## reaction Ru(CH3)Cp(CO)2* → Ru(cyclo[CCHCHCHCH])(CH3)(CO)2* + H* on Ru(0001) precovered with 10.1 O per nm², slab area 1.59 × 10⁻¹⁴ cm² per cell
optB88-vdW//rev-vdW-DF2 results
remark: the same calculation in rev-vdW-DF2 missed its lab check on clean surfaces' barriers; any barrier to entering the layer is left out
energy of the transition state relative to the gas-phase reactant: 0.00 eV

## the reaction (CH3)2NNH2* → N(CH3)2* + NH2* on Mo(110) precovered with 3.6 PF3 per nm², 1.12 nm² cell
optB88-vdW//rev-vdW-DF2 results
remark: the same calculation in rev-vdW-DF2 missed its lab check on clean surfaces' barriers; any barrier to entering the layer is left out
energy of the transition state relative to the gas-phase reactant: -1.93 eV